With HSE06, we obtain for ordered BaSn$_{0.5}$Si$_{0.5}$S$_3$ in C2 (remark: doubtful: the cell and its end members may not have kept one structure) an energy of mixing from BaSiS3 and BaSnS3 in the C2/m structure of 18.72 meV/atom.